DFT results

crystal	symmetry	system	theory	calculated E$_g$ [eV]	measured
ordered Sc$_{0.75}$In$_{0.25}$N	R$\bar{3}$m	-3% uniaxial deformation along [0001]	GGA-PBEsol	0.6	-
thorium osmium germanide ThOs$_2$Ge$_2$	I4/mmm	-	r²SCAN	0.0	-
fluorite-type MgF$_2$	-	-	r2SCAN+D3(BJ)	7.3	MgF2 (P42/mnm): band gap 12.2 eV
cubic SrVO$_3$	Pm$\bar{3}$m	↑↓↑↓ spin stacking of (110) planes	GGA-PBE	0.0	-